| compound | space group | case | theory | remark | result | experimental value |
|---|---|---|---|---|---|---|
| Ca₆GeO₈ | Fm-3m, #225 | fixed Sr₆GeO₈ cell | r2SCAN | - | mean nearest-neighbour (NN) spacing 2.285 Å; mean distance d_avg of the 6 nearest atoms from the Ca site 2.540 Å | - |
| Hf₂Mg₃O₉Zr | Cmmm, #65 | - | AK13 | doubtful | harmonic average of the effective mass of holes over crystal directions 0.650 m₀ | - |
| LuScTe | P4/nmm, #129 | - | rSCAN | - | mean density of states in a window of roughly ±0.2 eV centred on EF 0.812 states/eV per atom | - |
| CaMg₆Sc | P-6m2, #187 | - | r2SCAN+SOC | - | mean density of states in a window of roughly ±0.2 eV centred on EF 0.740 states/eV per atom | - |
| ordered Hg₀.₂Zn₀.₈S | I-4m2, #119 | - | r2SCAN | - | length of lattice vector a 3.865 Å; c-axis lattice parameter 27.75 Å; D_calc 4.987 g/cc; mean nearest-neighbour (NN) spacing 2.359 Å | - |
| ordered Ga₀.₅Al₀.₅N | Pmn2₁, #31 | -1.5% biaxial strain parallel to (001) | HSE06 | - | calculated VBM–CBM gap 4.35 eV | - |
| TaSnSe2 | P-6m2 | - | r2SCAN | - | volume 23.6 Å3/atom | - |
| GaY₃Zn₂ | P4/mmm, #123 | - | PET-OMat-S (machine-learned potential) | - | Hill shear modulus 30.74 GPa; Hill-averaged Young's modulus 78.42 GPa; second-order elastic constant C11 79.85 GPa; second-order elastic constant C12 46.01 GPa; second-order elastic constant C13 47.97 GPa; second-order elastic constant C33 80.09 GPa | - |
| La₂RbSe₄Tl | P-6m2, #187 | - | LDA | doubtful: it includes the strain energy of another functional's geometry | E_f -1.57 eV/atom | - |
| HfO₈SrV₂ | C2/m, #12 | - | vdW-DF2 | - | volume 16.3 Å3/atom | - |
| K₂MgNa₂P₄Zn₃ | Fmm2, #42 | +1% [100] uniaxial strain | HSE06 | - | volume 22.0 Å3/atom | - |
| O₂Se | Aea2, #41 | - | LDA | - | E_f -0.63 eV/atom | O2Se (P42/mbc): formation enthalpy -53.9 kcal/mol (298 K) |